{"formula": "TlYOSe", "sg": "P4/nmm", "xc": "HSE", "theoretical least direct gap [eV]": 1.62, "theoretical band gap with spin-orbit coupling [eV]": 1.01, "theoretical least direct gap with spin-orbit coupling [eV]": 1.48}
{"formula": "LaRu₂Sn₂ intermetallic", "sg": "I4/mmm", "xc": "r²SCAN", "mean Bader charge (La) [e]": 1.62, "mean Bader charge (Ru) [e]": -0.76, "mean Bader charge (Sn) [e]": -0.05}
{"formula": "Au2SbTe", "sg": "R-3m", "xc": "r²SCAN", "shear modulus [GPa]": 21.9, "Young's modulus [GPa]": 60.7, "Poisson ratio": 0.39, "density [g/cm³]": 11.3, "hydrostatic bulk modulus [GPa]": 90.3, "universal anisotropy index": 6.3}
{"formula": "barium copper selenide (BaCu₄Se₄)", "sg": "I4/m", "xc": "r²SCAN", "nearest neighbours (Cu–Se) [Å]": 2.38, "nearest neighbours (Ba–Se) [Å]": 3.36}
{"formula": "MgAg4Sn", "sg": "Cmmm", "xc": "r²SCAN", "states at the Fermi level [per eV per atom]": 0.26}
{"formula": "PtCu6Zn2", "sg": "C2/m", "xc": "r²SCAN", "shear modulus [GPa]": 50.3, "Young's modulus [GPa]": 137, "Poisson ratio": 0.36, "density [g/cm³]": 10.6, "hydrostatic bulk modulus [GPa]": 161, "universal anisotropy index": 2.0}
{"formula": "barium copper silicide (BaCu₃Si₂)", "sg": "C2/m", "xc": "r²SCAN", "electrons per atom (filled shells, Ba 5p)": 6.0, "band centre from the Fermi level (filled shells, Ba 5p) [eV]": -13.71, "electrons per atom (filled shells, Cu 3d)": 9.7, "band centre from the Fermi level (filled shells, Cu 3d) [eV]": -3.49, "electrons per atom (filled shells, Si 3p)": 3.6, "band centre from the Fermi level (filled shells, Si 3p) [eV]": -3.03}
{"formula": "ZrIrPdZn intermetallic", "sg": "I4̄m2", "xc": "r²SCAN", "resistivity times mean free path along worst axis [×10⁻¹⁶ Ω m²]": 51.8}
{"formula": "NaTlTeBr6", "sg": "P-31c", "xc": "r2SCAN+rVV10", "electrons per atom (filled shells, Br 4p)": 5.4, "band centre from the valence band top (filled shells, Br 4p) [eV]": -1.99}
{"formula": "chlorspodiosite (Ca₂(PO₄)Cl)", "xc": "r²SCAN", "electron mass (along a) [m_e]": 0.54, "electron mass (along b) [m_e]": 0.54, "electron mass (along c) [m_e]": 0.66}
{"formula": "Mg₆GaAl intermetallic", "sg": "Amm2", "xc": "r²SCAN", "interband ε2 (3 eV)": 4.4, "interband ε2 (5 eV)": 0.78}
{"formula": "Fe₄Rh₂Pd₃ intermetallic", "sg": "P3̄m1", "xc": "r²SCAN", "nearest neighbours (Fe–Fe) [Å]": 2.46, "nearest neighbours (Fe–Pd) [Å]": 2.49, "nearest neighbours (Fe–Rh) [Å]": 2.52}
{"formula": "KMgBi intermetallic", "sg": "P4/nmm", "xc": "r2SCAN+rVV10", "volume [Å³/atom]": 33}
{"formula": "PdAg intermetallic", "sg": "P6̄m2", "xc": "r²SCAN", "states at the Fermi level [per eV per atom]": 0.49}
{"formula": "TiAg2", "sg": "P4/nmm", "xc": "r²SCAN", "mean Bader charge (Ag) [e]": -0.24}
{"formula": "CsUNbO6", "sg": "P21/c", "xc": "r²SCAN", "electrons per atom (filled shells, Nb 4d)": 2.6, "band centre from the valence band top (filled shells, Nb 4d) [eV]": -3.07, "electrons per atom (filled shells, O 2p)": 4.7, "band centre from the valence band top (filled shells, O 2p) [eV]": -1.99}
{"formula": "hafnium vanadium gallium nitride (Hf₂V₄Ga₃N₃)", "sg": "C2/c", "xc": "r²SCAN", "net magnetic moment [μB/atom]": 0.0}
{"formula": "sodium silver mercury fluoride (Na₂AgHgF₈)", "sg": "P1̄", "xc": "r2SCAN shifted to the HSE06 gap", "theoretical onset above band gap [eV]": 0.69, "onset of direct absorption at 10 per μm [eV]": 2.94, "direct absorption at 589 nm [per μm]": 0.00, "efficiency of an ideal solar cell 0.5 μm thick by direct absorption [%]": 3.0}
{"formula": "yttrium ruthenium antimonide (YRuSb₂)", "sg": "P4/nmm", "xc": "r²SCAN", "formation energy [eV/atom]": -0.7}
{"formula": "SrMg₃Ag intermetallic", "sg": "P2₁/m", "xc": "r²SCAN", "unscreened plasma energy of free electrons [eV]": 4.52, "least unscreened plasma energy over polarisations [eV]": 4.24, "lowest plasmon [eV]": 9.34, "plasmonic quality −ε1/ε2 at 633 nm": 1.2, "sunlight absorbed by an opaque piece [%]": 24, "daylight through a 10 nm film [%]": 32}
{"formula": "iron fluoride (FeF₃)", "sg": "Pm3̄m", "xc": "GW (G₀W₀@r2SCAN)", "theoretical least direct gap [eV]": 5.91, "theoretical band gap with spin-orbit coupling [eV]": 5.88, "quasiparticle weight at valence top": 0.73, "quasiparticle weight at conduction bottom": 0.66}
{"formula": "lanthanum iridium gold boride (LaIr₃AuB)", "sg": "P6/mmm", "xc": "r²SCAN", "nearest neighbours (Ir–B) [Å]": 2.17, "nearest neighbours (Ir–Au) [Å]": 2.78, "nearest neighbours (La–Ir) [Å]": 3.13, "nearest neighbours (La–Au) [Å]": 3.18}
{"formula": "KBaGdWO₆", "sg": "F4̄3m", "xc": "r²SCAN", "electrons per atom (filled shells, K 3p)": 6.0, "band centre from the valence band top (filled shells, K 3p) [eV]": -11.68, "electrons per atom (filled shells, Ba 5p)": 5.9, "band centre from the valence band top (filled shells, Ba 5p) [eV]": -10.94, "electrons per atom (filled shells, Gd 5d)": 1.3, "band centre from the valence band top (filled shells, Gd 5d) [eV]": -2.60}
{"formula": "Ba₂Pd₆InSn intermetallic", "sg": "C2/m", "xc": "r²SCAN", "absorption of a small sphere in water (400 to 700 nm) [μm²/μm³]": 19, "absorption of a small sphere in water (700 to 1350 nm) [μm²/μm³]": 6.9}
{"formula": "C₁₄H₂₈Co₃N₆O₂₀P₄", "sg": "P1̄", "xc": "r2SCAN+rVV10 shifted to the HSE06 gap", "refractive index at 589 nm (at 40° from c)": 1.58, "refractive index at 589 nm (at 24° from b)": 1.63, "refractive index at 589 nm (at 29° from a)": 1.64}
{"formula": "barium cerium copper chloride (BaCeCu₂Cl₈)", "sg": "P3̄", "xc": "r2SCAN+rVV10", "electron density of states mass [m_e]": 36, "effective density of conduction states at 300 K [per cm³]": 5.3e+21, "distance to the next conduction band [eV]": 0.06, "hole mass [m_e]": 27, "hole density of states mass [m_e]": 27, "effective density of valence states at 300 K [per cm³]": 3.5e+21}
{"formula": "CuGeAsSe", "sg": "R3m", "xc": "r²SCAN", "remark": "metallic, and in good metals electrons carry most of the heat", "bulk over shear modulus": 2.22, "longitudinal sound speed [km/s]": 4.51, "transverse sound speed [km/s]": 2.39, "mean sound speed [km/s]": 2.67, "Debye temperature [K]": 285, "minimum lattice thermal conductivity [W/(m K)]": 0.66}
{"formula": "LaAgAl", "sg": "P-62m", "xc": "r²SCAN", "mean Bader basin volume (La) [Å³]": 23.7, "mean Bader basin volume (Ag) [Å³]": 27.3, "mean Bader basin volume (Al) [Å³]": 20.4}
{"formula": "Mg2Ta2FeCoIr2", "sg": "P-4m2", "xc": "r²SCAN", "volume [Å³/atom]": 15}
{"formula": "Ca₃Mg₇Pd₄ intermetallic", "sg": "C2/m", "xc": "r²SCAN", "permittivity at 633 nm (ε1)": -16, "permittivity at 633 nm (ε2)": 8.4}
{"formula": "titanium zinc antimonide (Ti₁₀ZnSb₅)", "sg": "I422", "xc": "r²SCAN", "mean Bader basin volume (Ti) [Å³]": 12.8, "mean Bader basin volume (Zn) [Å³]": 19.0, "mean Bader basin volume (Sb) [Å³]": 28.2}
{"formula": "Sc7C2Sb3", "sg": "Cmmm", "xc": "r²SCAN", "largest spin moment within a sphere [μB]": 0.28}